Relaxed structures from a DFT study of the reaction WF4* → WF3* + F* (further dissociation; following WF6 → WF5* + F* and then WF5* → WF4* + F*; the grafted W is bonded to five Co of the surface) on bare Co(0001)

They can include metastable forms and reference structures, such as a clean host or a free molecule. Learned potentials proposed many of the starting structures, and made any amorphous part.

A slab (Co64F6W, net moment 114.5 μB), relaxed in r2SCAN+rVV10 with the first 32 atoms held:
71
Lattice="9.8533 0 0 -4.9267 8.5332 0 0 0 22.5" pbc="T T F"
Co 0 1.422 6
Co 2.463 1.422 6
Co 4.927 1.422 6
Co 7.39 1.422 6
Co -1.232 3.556 6
Co 1.232 3.556 6
Co 3.695 3.556 6
Co 6.158 3.556 6
Co -2.463 5.689 6
Co 0 5.689 6
Co 2.463 5.689 6
Co 4.927 5.689 6
Co -3.695 7.822 6
Co -1.232 7.822 6
Co 1.232 7.822 6
Co 3.695 7.822 6
Co 1.232 0.711 8.001
Co 3.695 0.711 8.001
Co 6.158 0.711 8.001
Co 8.622 0.711 8.001
Co 0 2.844 8.001
Co 2.463 2.844 8.001
Co 4.927 2.844 8.001
Co 7.39 2.844 8.001
Co -1.232 4.978 8.001
Co 1.232 4.978 8.001
Co 3.695 4.978 8.001
Co 6.158 4.978 8.001
Co -2.463 7.111 8.001
Co 0 7.111 8.001
Co 2.463 7.111 8.001
Co 4.927 7.111 8.001
Co -0.006 1.408 10.037
Co 4.921 1.404 10.035
Co -1.232 3.551 10.006
Co 1.225 3.552 10.037
Co 3.691 3.554 10.029
Co 6.156 3.568 10.028
Co 0.003 5.686 10.027
Co 2.458 5.714 10.029
Co 2.462 1.428 10.078
Co 7.38 1.424 10.079
Co -2.474 5.711 10.094
Co 4.924 5.69 10.064
Co -3.694 7.831 10.138
Co -1.261 7.816 10.085
Co 1.238 7.826 10.074
Co 3.704 7.825 10.089
Co -0.009 2.849 11.95
Co 4.93 2.832 11.93
Co 7.389 2.906 11.935
Co 3.641 4.973 11.933
Co 3.713 0.703 12.036
Co 8.637 0.719 12.043
Co 1.213 0.762 12.045
Co 2.458 2.896 11.957
Co -1.21 4.953 11.973
Co 1.236 4.98 11.998
Co -0.022 7.091 11.974
Co 4.93 7.063 12.023
Co 6.141 0.715 12.06
Co 6.164 4.97 12.054
Co 2.443 7.108 12.077
Co -2.386 7.072 12.315
F 7.417 0.052 13.502
F 2.437 0.193 13.532
F 5.999 6.34 13.551
W 0.039 5.539 14.006
F 0.149 7.228 14.769
F -1.272 4.53 14.861
F 1.39 4.708 14.993

A slab (Co64F6W, net moment 114.3 μB), relaxed in r2SCAN+rVV10 with the first 32 atoms held:
71
Lattice="9.8533 0 0 -4.9267 8.5332 0 0 0 22.5" pbc="T T F"
Co 0 1.422 6
Co 2.463 1.422 6
Co 4.927 1.422 6
Co 7.39 1.422 6
Co -1.232 3.556 6
Co 1.232 3.556 6
Co 3.695 3.556 6
Co 6.158 3.556 6
Co -2.463 5.689 6
Co 0 5.689 6
Co 2.463 5.689 6
Co 4.927 5.689 6
Co -3.695 7.822 6
Co -1.232 7.822 6
Co 1.232 7.822 6
Co 3.695 7.822 6
Co 1.232 0.711 8.001
Co 3.695 0.711 8.001
Co 6.158 0.711 8.001
Co 8.622 0.711 8.001
Co 0 2.844 8.001
Co 2.463 2.844 8.001
Co 4.927 2.844 8.001
Co 7.39 2.844 8.001
Co -1.232 4.978 8.001
Co 1.232 4.978 8.001
Co 3.695 4.978 8.001
Co 6.158 4.978 8.001
Co -2.463 7.111 8.001
Co 0 7.111 8.001
Co 2.463 7.111 8.001
Co 4.927 7.111 8.001
Co -1.23 3.548 10.006
Co 6.149 3.566 10.027
Co -0.005 5.69 10.026
Co 2.456 5.715 10.017
Co -1.262 7.829 10.04
Co -0.006 1.412 10.062
Co 2.462 1.424 10.073
Co 4.923 1.409 10.056
Co 7.38 1.422 10.075
Co 1.228 3.543 10.059
Co 3.677 3.546 10.052
Co -2.474 5.694 10.093
Co 4.924 5.689 10.076
Co -3.698 7.834 10.11
Co 1.238 7.824 10.086
Co 3.697 7.817 10.096
Co 4.961 2.854 11.943
Co 7.383 2.905 11.935
Co 3.637 4.978 11.931
Co 1.167 0.733 12.035
Co 3.745 0.675 12.031
Co 8.612 0.722 12.037
Co -0.039 2.871 11.961
Co 2.459 2.902 12.046
Co -1.196 4.945 11.974
Co 1.24 4.991 11.982
Co -0.047 7.1 11.967
Co 4.951 7.089 12.04
Co 6.152 0.716 12.067
Co 6.139 4.976 12.084
Co -2.425 7.054 12.083
Co 2.438 7.094 12.085
F 2.464 1.412 13.42
F 7.42 0.024 13.513
F -3.72 6.451 13.534
W 0.035 5.641 14.002
F 0.051 7.298 14.844
F -1.345 4.759 14.885
F 1.42 4.828 14.948

A slab (Co64F6W, net moment 115.4 μB), relaxed in r2SCAN+rVV10 with the first 32 atoms held:
71
Lattice="9.8533 0 0 -4.9267 8.5332 0 0 0 22.5" pbc="T T F"
Co 0 1.422 6
Co 2.463 1.422 6
Co 4.927 1.422 6
Co 7.39 1.422 6
Co -1.232 3.556 6
Co 1.232 3.556 6
Co 3.695 3.556 6
Co 6.158 3.556 6
Co -2.463 5.689 6
Co 0 5.689 6
Co 2.463 5.689 6
Co 4.927 5.689 6
Co -3.695 7.822 6
Co -1.232 7.822 6
Co 1.232 7.822 6
Co 3.695 7.822 6
Co 1.232 0.711 8.001
Co 3.695 0.711 8.001
Co 6.158 0.711 8.001
Co 8.622 0.711 8.001
Co 0 2.844 8.001
Co 2.463 2.844 8.001
Co 4.927 2.844 8.001
Co 7.39 2.844 8.001
Co -1.232 4.978 8.001
Co 1.232 4.978 8.001
Co 3.695 4.978 8.001
Co 6.158 4.978 8.001
Co -2.463 7.111 8.001
Co 0 7.111 8.001
Co 2.463 7.111 8.001
Co 4.927 7.111 8.001
Co 4.922 1.4 10.025
Co -1.222 3.556 10.025
Co 3.692 3.556 10.027
Co 6.156 3.569 10.021
Co -0.005 5.696 10.043
Co 2.467 5.716 9.993
Co -0.007 1.426 10.06
Co 2.472 1.43 10.061
Co 7.377 1.426 10.069
Co 1.213 3.549 10.053
Co -2.491 5.716 10.077
Co 4.927 5.689 10.056
Co -3.698 7.837 10.097
Co -1.248 7.816 10.119
Co 1.216 7.818 10.101
Co 3.698 7.828 10.071
Co 4.932 2.827 11.928
Co 7.369 2.893 11.934
Co 3.664 4.967 11.931
Co 1.24 0.747 11.993
Co 3.714 0.716 12.039
Co 6.157 0.731 12.047
Co 8.624 0.705 12.02
Co 0.001 2.845 12.039
Co 2.48 2.89 11.951
Co -1.287 4.953 11.986
Co 1.312 4.995 11.965
Co 0.002 7.06 12.023
Co 4.934 7.076 11.981
Co 6.142 4.958 12.074
Co 2.475 7.101 12.061
Co -2.425 7.064 12.313
F 7.394 0.008 13.493
F 2.452 0.164 13.523
F 5.943 6.36 13.545
W -0.137 4.968 13.897
F 0.15 6.83 14.229
F 0.157 3.131 14.294
F -1.073 5.025 15.521

A slab (Co64F6W, net moment 114.9 μB), relaxed in r2SCAN+rVV10 with the first 32 atoms held:
71
Lattice="9.8533 0 0 -4.9267 8.5332 0 0 0 22.5" pbc="T T F"
Co 0 1.422 6
Co 2.463 1.422 6
Co 4.927 1.422 6
Co 7.39 1.422 6
Co -1.232 3.556 6
Co 1.232 3.556 6
Co 3.695 3.556 6
Co 6.158 3.556 6
Co -2.463 5.689 6
Co 0 5.689 6
Co 2.463 5.689 6
Co 4.927 5.689 6
Co -3.695 7.822 6
Co -1.232 7.822 6
Co 1.232 7.822 6
Co 3.695 7.822 6
Co 1.232 0.711 8.001
Co 3.695 0.711 8.001
Co 6.158 0.711 8.001
Co 8.622 0.711 8.001
Co 0 2.844 8.001
Co 2.463 2.844 8.001
Co 4.927 2.844 8.001
Co 7.39 2.844 8.001
Co -1.232 4.978 8.001
Co 1.232 4.978 8.001
Co 3.695 4.978 8.001
Co 6.158 4.978 8.001
Co -2.463 7.111 8.001
Co 0 7.111 8.001
Co 2.463 7.111 8.001
Co 4.927 7.111 8.001
Co 3.683 3.543 10.04
Co -1.225 3.568 10.047
Co 6.164 3.562 10.004
Co -1.243 7.803 10.033
Co -0.006 1.404 10.068
Co 2.45 1.429 10.06
Co 4.934 1.43 10.064
Co 7.389 1.414 10.064
Co 1.24 3.561 10.075
Co -2.459 5.692 10.068
Co 0.001 5.682 10.069
Co 2.452 5.699 10.058
Co 4.922 5.707 10.058
Co -3.708 7.82 10.1
Co 1.222 7.832 10.077
Co 3.699 7.819 10.093
Co -0.009 2.812 11.942
Co 7.387 2.856 11.942
Co 3.696 4.958 11.942
Co 6.157 4.963 11.944
Co 3.703 0.679 11.958
Co 6.128 0.725 12.029
Co 1.248 0.757 12.04
Co 8.59 0.773 12.034
Co 4.962 2.941 12.01
Co -1.273 4.949 12.03
Co 1.271 4.954 12.023
Co -2.455 7.109 12.015
Co 2.434 7.103 11.995
Co -0.026 7.158 12.005
Co 2.47 2.83 12.052
Co 4.915 7.046 12.129
F 0.009 5.697 13.422
F 3.556 7.869 13.445
F -3.616 7.853 13.464
W 4.431 1.972 13.919
F 5.846 0.756 14.287
F 2.69 2.536 14.39
F 5.049 2.912 15.42
